{"formula": "InGaZnO₄ (amorphous, quench rate = 270 K/ps)", "case": "Ga atom (bonded to 4 O; 3.35 Å from the defect) at interstitial H (charge -1; as a hydroxyl; nearest metals Ga at 2.6 Å, Zn at 2.6 Å, Ga at 2.7 Å, Zn at 2.7 Å and In at 3.0 Å)", "xc": "LAK on r²SCAN geometries", "remark": "such values missed their lab check; a learned potential made the glass; it may ionize in a larger cell; metals trap two of the electrons, and in HSE06 such forms are almost never as stable as charge +1; includes a lasting rearrangement of the glass", "quadrupole interaction constant C_Q of the ⁷¹Ga nucleus [MHz]": 13.1}